compound	space group	system	method	result
HfCu2MgTe4	I-42m, no. 121	-	PET-OMat-S+D3(BJ) (machine-learned potential)	lowest zone-center optical phonon frequency (negative if imaginary) 35.44 cm^-1
SiGe3N4O2	P1, no. 1	+3% biaxial strain in the (001) plane	HSE06	V/N 14 Å³ per atom